Computed values

At the DFT (LDA) level, SnGe₅ [Imm2, orthorhombic] ((010)-plane biaxial strain: +3%) shows a frequency of the lowest Γ-point optical mode (negative values denote imaginary frequencies) of 67.13 cm⁻¹.

At the MACE-MPA-0 (machine-learned potential) level, ordered Si₀.₅Ge₀.₁Sn₀.₄ [R3m, rhombohedral] shows a frequency of the lowest Γ-point optical mode (negative values denote imaginary frequencies) of 37.15 cm⁻¹.

According to CAM-B3LYP, SrGaAlS4 [P4/nbm] has a frequency of the lowest Γ-point optical mode (negative values denote imaginary frequencies) of 58.07 cm⁻¹.

According to SevenNet-l3i5 (machine-learned potential), ScRhSi [P-62m, hexagonal] has a frequency of the lowest Γ-point optical mode (negative values denote imaginary frequencies) of 77.05 cm⁻¹.

According to DFT-PBEsol, BaAu₂Te₂ [I4/mmm, tetragonal] has a frequency of the lowest Γ-point optical mode (negative values denote imaginary frequencies) of 22.68 cm⁻¹.

At the r2SCAN+D3(BJ) level, BeHF [I2₁2₁2₁, orthorhombic] shows a frequency of the lowest Γ-point optical mode (negative values denote imaginary frequencies) of 140.0 cm⁻¹, a ⟨ε_∞⟩ of 2.123 and a n_avg (long-wavelength limit, mean over directions) of 1.457.

At the BEEF-vdW level, Ni₂AuCd [P4/mmm, tetragonal] (uniaxial [100] strain of +1%) shows a frequency of the lowest Γ-point optical mode (negative values denote imaginary frequencies) of 69.75 cm⁻¹.

According to PET-OMAD-S (machine-learned potential), ordered In₀.₆Ga₀.₄As₀.₂Sb₀.₈ [R3m, rhombohedral] has a frequency of the lowest Γ-point optical mode (negative values denote imaginary frequencies) of 26.14 cm⁻¹.

At the DFT-PBEsol level, SrLaPd₂P₂ [P-3m1, trigonal] shows a frequency of the lowest Γ-point optical mode (negative values denote imaginary frequencies) of 86.15 cm⁻¹.

According to PET-OMAD-S (machine-learned potential), Rb₂TeO₃ [P321, trigonal] ((0001)-plane biaxial strain: -1.5%) has a frequency of the lowest Γ-point optical mode (negative values denote imaginary frequencies) of 56.65 cm⁻¹.

At the SevenNet-l3i5 (machine-learned potential) level, ScHfRh₂ [Fm-3m, cubic] shows a frequency of the lowest Γ-point optical mode (negative values denote imaginary frequencies) of 54.96 cm⁻¹.

According to DFT-PBEsol, GaAs (+2.25% shear, axes [110] and [001]) has a frequency of the lowest Γ-point optical mode (negative values denote imaginary frequencies) of 260.6 cm⁻¹.